Calculated properties

DFT-r2SCAN run on Au4AgLa5 (space group P4/mmm) finished: energy width ΔE of the hyperbolic window = 0.00 eV, average imaginary part of the interband relative permittivity (800–2500 nm) = 23
DFT-r2SCAN run on Hf2NiGe (space group P21/m) finished: energy width ΔE of the hyperbolic window = 0.00 eV, average imaginary part of the interband relative permittivity (800–2500 nm) = 34
DFT-r2SCAN run on Ga12PdY3 (space group P4/mmm) finished: energy width ΔE of the hyperbolic window = 0.00 eV, average imaginary part of the interband relative permittivity (800–2500 nm) = 60
DFT-r2SCAN run on InAuRhMg (space group P4mm) finished: energy width ΔE of the hyperbolic window = 0.00 eV, average imaginary part of the interband relative permittivity (800–2500 nm) = 39
DFT-r2SCAN run on Cu3La (space group Pmmn) finished: energy width ΔE of the hyperbolic window = 0.00 eV, average imaginary part of the interband relative permittivity (800–2500 nm) = 49
DFT-r2SCAN run on La3Ag4Al2 (space group C2/m) finished: energy width ΔE of the hyperbolic window = 0.00 eV, average imaginary part of the interband relative permittivity (800–2500 nm) = 41
DFT-r2SCAN run on NiTe (space group R3m) finished: energy width ΔE of the hyperbolic window = 0.00 eV, average imaginary part of the interband relative permittivity (800–2500 nm) = 34
DFT-r2SCAN run on Hf5Al3C (space group P63/mcm) finished: energy width ΔE of the hyperbolic window = 0.00 eV, average imaginary part of the interband relative permittivity (800–2500 nm) = 31